With r²SCAN with HSE06's shift, we obtain for melt-quenched amorphous Si₂₄.₄Al₁₄.₃O₄₃.₅N₁₇.₈ (remark: a learned potential made the glass) a calculated Tauc gap of 5.45 eV and a refractive index at 633 nm of 1.711.

With r²SCAN with HSE06's shift, we obtain for melt-quenched amorphous Zr-Hf-Ba-Sc-O (cation ratio Zr:Hf:Ba:Sc = 55:21:17:7) (remark: a learned potential made the glass) a calculated Tauc gap of 5.27 eV and a refractive index at 633 nm of 2.067.

Calculations on melt-quenched amorphous Al₁₈.₂Hf₉.₉Si₈.₇Y₄.₆O₃₂.₈N₂₅.₈ with r²SCAN with HSE06's shift (remark: a learned potential made the glass) yield a calculated Tauc gap of 4.12 eV and a refractive index at 633 nm of 2.037.

Calculations on melt-quenched amorphous Si₃₃.₂Al₆.₃O₂₉.₆N₃₀.₈ with r²SCAN with HSE06's shift (remark: a learned potential made the glass) yield a calculated Tauc gap of 5.48 eV and a refractive index at 633 nm of 1.795.

Calculations on amorphous Al80Mg14Zr6 oxide with r²SCAN with HSE06's shift (remark: a learned potential made the glass) yield a calculated Tauc gap of 5.65 eV and a refractive index at 633 nm of 1.714.

Calculations on melt-quenched amorphous silicon-tellurium (33 at.% Si and 67 at.% Te) with r²SCAN with HSE06's shift (remark: a learned potential made the glass; this method failed a lab check: Tauc gap, between like materials) yield a calculated Tauc gap of 1.30 eV.

With r²SCAN with HSE06's shift, we obtain for melt-quenched amorphous Ge₂As₅Te₃ (remark: a learned potential made the glass; this method failed a lab check: Tauc gap, between like materials) a calculated Tauc gap of 0.631 eV.

With r²SCAN with HSE06's shift, we obtain for melt-quenched amorphous antimony-tellurium-selenium (49 at.% Sb, 24 at.% Te and 27 at.% Se) (remark: a learned potential made the glass; this method failed a lab check: Tauc gap, between like materials) a calculated Tauc gap of 0.696 eV.

Calculations on melt-quenched amorphous Si-Ca-Zr-O (cation ratio Si:Ca:Zr = 58:33:9) with r²SCAN with HSE06's shift (remark: a learned potential made the glass) yield a calculated Tauc gap of 5.90 eV and a refractive index at 633 nm of 1.650.

Calculations on melt-quenched amorphous silicon-antimony-tellurium (38 at.% Si, 30 at.% Sb and 32 at.% Te) with r²SCAN with HSE06's shift (remark: a learned potential made the glass; this method failed a lab check: Tauc gap, between like materials) yield a calculated Tauc gap of 0.705 eV.

With r²SCAN with HSE06's shift, we obtain for amorphous Ti65Al35 oxide (remark: a learned potential made the glass) a calculated Tauc gap of 4.17 eV and a refractive index at 633 nm of 2.166.

Calculations on amorphous Al40Hf36Sr24 oxide with r²SCAN with HSE06's shift (remark: a learned potential made the glass) yield a calculated Tauc gap of 5.63 eV and a refractive index at 633 nm of 1.848.

Calculations on melt-quenched amorphous Al-Si-Hf-O (cation ratio Al:Si:Hf = 71:22:7) with r²SCAN with HSE06's shift (remark: a learned potential made the glass) yield a calculated Tauc gap of 6.11 eV and a refractive index at 633 nm of 1.668.

Calculations on melt-quenched amorphous B-Si-O (cation ratio B:Si = 70:30) with r²SCAN with HSE06's shift (remark: a learned potential made the glass) yield a calculated Tauc gap of 8.20 eV and a refractive index at 633 nm of 1.455.

Calculations on amorphous La47Zr30Hf15Si8 oxide with r²SCAN with HSE06's shift (remark: a learned potential made the glass) yield a calculated Tauc gap of 5.31 eV and a refractive index at 633 nm of 2.071.

Calculations on amorphous Zr10Te90 oxide with r²SCAN with HSE06's shift (remark: a learned potential made the glass) yield a calculated Tauc gap of 3.64 eV and a refractive index at 633 nm of 2.189.

With r²SCAN with HSE06's shift, we obtain for melt-quenched amorphous Ti-Ta-Al-O (cation ratio Ti:Ta:Al = 53:37:10) (remark: a learned potential made the glass) a calculated Tauc gap of 4.20 eV and a refractive index at 633 nm of 2.212.

Calculations on amorphous Si57Y30B13 oxide with r²SCAN with HSE06's shift (remark: a learned potential made the glass) yield a calculated Tauc gap of 6.64 eV and a refractive index at 633 nm of 1.655.

With r²SCAN with HSE06's shift, we obtain for melt-quenched amorphous Si₃₇.₃Zr₂O₂₄.₉N₃₅.₈ (remark: a learned potential made the glass) a calculated Tauc gap of 4.01 eV and a refractive index at 633 nm of 1.852.

Calculations on amorphous Sb32Ge25S30Te13 with r²SCAN with HSE06's shift (remark: a learned potential made the glass; this method failed a lab check: Tauc gap, between like materials) yield a calculated Tauc gap of 0.498 eV.

With r²SCAN with HSE06's shift, we obtain for melt-quenched amorphous Ta-Al-O (cation ratio Ta:Al = 51:49) (remark: a learned potential made the glass) a calculated Tauc gap of 4.97 eV and a refractive index at 633 nm of 1.907.

With r²SCAN with HSE06's shift, we obtain for amorphous Ti87Ta13 oxide (remark: a learned potential made the glass) a calculated Tauc gap of 4.01 eV and a refractive index at 633 nm of 2.414.

With r²SCAN with HSE06's shift, we obtain for melt-quenched amorphous Hf-Y-La-O (cation ratio Hf:Y:La = 73:16:11) (remark: a learned potential made the glass) a calculated Tauc gap of 5.51 eV and a refractive index at 633 nm of 2.057.

Calculations on melt-quenched amorphous Al-Zr-O (cation ratio Al:Zr = 63:37) with r²SCAN with HSE06's shift (remark: a learned potential made the glass) yield a calculated Tauc gap of 5.49 eV and a refractive index at 633 nm of 1.904.